Calculated properties

CdCsP2Sb [C2/m, monoclinic] / hybrid DFT (HSE06) / theoretical smallest direct gap 0.657 eV
MnNi6Sn [P4/mmm] / SevenNet-l3i5 (machine-learned potential) (remark: without LO-TO splitting) / highest zone-center phonon frequency 272 cm-1
AuO2SeTl5 [P4/mmm, tetragonal] / DFT-PBEsol / volume 28 Å³/atom
zinc blende CdTe [F-43m, cubic] / GW (G0W0@PBE) / theoretical band gap 1.4 eV; vs measured: band gap = 1.56 eV (zincblende, 300 K)